Pt7Ni in Fm-3m, -2% uniaxial strain along [111]
functional: HSEsol
net spin moment: 0.45 Bohr magnetons per atom

C₃H₃N₇Se₃ in P1̄
functional: optB86b-vdW
theoretical E_g: 0.00 eV

Sr₂CuPd₃P₄ in P4̄m2
functional: PBEsol
formation enthalpy: -0.79 eV/atom

Cd2Mg5S7 in R3m
functional: PET-OMat-S (machine-learned potential)
remark: without LO-TO splitting
ω_max(Γ): 383 cm^-1